With DFT (r2SCAN), we obtain for YPtAl (Pnma) a spectral bandwidth of optical hyperbolicity of 0.00 eV, a CIELAB chroma C*_ab of 4, a L* of 76, an a* (redness/greenness) of 4, a yellowness (b*) of 1 and a lowest plasma energy ħω_p over all polarisations of 2.86 eV.